First-principles data

Task: estimate the r²SCAN result for ZnSiCl6 (#143).
Answer: energy relative to the ordered R-3 structure 7.084 meV per atom

Q: What does PBEsol+D3 give for InGaO3 (R32) (R3 order with 75% unlike pairs) (remark: doubtful: it includes the strain energy of another functional's geometry)?
A: The energy relative to the ordered R-3 structure is 16.34 meV per atom.